Task: estimate the DFT (r2SCAN) result for Sr2PbTiO6 in P21/c.
Answer: hole mass (at 15° from a) 2.8 m_e, hole mass (along b) 2.9 m_e and hole mass (at 15° from the normal to the ab plane) 3.4 m_e

Q: What does DFT (r2SCAN) give for Ni<sub>8</sub>Sr<sub>2</sub>P in Amm2, #38?
A: The electrons per atom (filled shells, Ni 3d) is 8.9, the band centre from the Fermi level (filled shells, Ni 3d) is -1.79 eV, the electrons per atom (filled shells, P 3p) is 4.0 and the band centre from the Fermi level (filled shells, P 3p) is -4.63 eV.

Task: estimate the r2SCAN+rVV10 result for BiSb<sub>3</sub> in Pmm2, #25.
Answer: unscreened plasma energy of free electrons 2.17 eV, least unscreened plasma energy over polarisations 1.23 eV, lowest plasmon 5.10 eV, plasmonic quality −ε1/ε2 at 633 nm 0.24, sunlight absorbed by an opaque piece 26 % and daylight through a 10 nm film 9 %

Task: estimate the r2SCAN+U result for InFeNaF<sub>6</sub> in P4<sub>2</sub>nm, #102.
Answer: mean spins with what they induce (Fe) 4 μB

Q: What does DFT (r2SCAN) give for beta-PdH?
A: The mean interband ε2 from 800 to 2500 nm is 8.3.

Task: estimate the r2SCAN+rVV10 result for PuPa<sub>2</sub>Ba<sub>3</sub>As<sub>6</sub> in C2/m, #12.
Answer: resistivity times mean free path along worst axis 58.0 ×10⁻¹⁶ Ω m² and spin polarisation of current 2 %

Q: What does DFT (r2SCAN) give for Ir<sub>8</sub>La<sub>3</sub>Sr in R3m, #160?
A: The unscreened plasma energy of free electrons is 2.73 eV, the least unscreened plasma energy over polarisations is 2.63 eV, the lowest plasmon is 12.68 eV, the plasmonic quality −ε1/ε2 at 633 nm is 0.38, the sunlight absorbed by an opaque piece is 34 % and the daylight through a 10 nm film is 19 %.

Task: estimate the DFT (r2SCAN) result for Au<sub>2</sub>Ag<sub>3</sub>Pd<sub>2</sub> in C2/m, #12.
Answer: states at the Fermi level 0.29 per eV per atom